Compound & Case & Theory & Remark & Result \\
\hline
amorphous SiO2 surface with 4.1 F atoms per nm² & reaction RuO4 → RuO4 (which only trades O with the surface, and is left with no bond to it), surface cell area 1.45 nm², p = 10 Pa & transition-state theory on HSE06-D3(BJ)//r²SCAN+rVV10 & r2SCAN+rVV10 missed its lab check on sticking probabilities; one patch of a glass that a learned potential made; the slab has a lower form; with estimated vibrations & Arrhenius activation energy of the reaction from the adsorbed state (250 °C) 2.65 eV; log10 of the rate constant of the reaction from the adsorbed state in s⁻¹ (250 °C) -14.4; log10 of the reaction probability per collision (250 °C) -24.8 \\
amorphous Si3N4 film surface with NH2 and NH site densities of 4.3 and 4.3 nm⁻², respectively & reaction NH2* + triazole → C2H2N3* + NH3 (triazole = 1,2,4-triazole), surface cell area 1.16 nm², p = 10 Pa & transition-state theory on optB88-vdW//r²SCAN+rVV10 & r2SCAN+rVV10 missed its lab check on sticking probabilities; a lower path may exist; its edge-sharing tetrahedra may be unusually reactive; one patch of a glass that a learned potential made; the slab has a lower form & Arrhenius activation energy of the reaction from the adsorbed state (250 °C) 1.36 eV; log10 of the rate constant of the reaction from the adsorbed state in s⁻¹ (250 °C) -0.7; log10 of the reverse rate constant in s⁻¹ (250 °C) 0.7; log10 of the reaction probability per collision (250 °C) -7.9 \\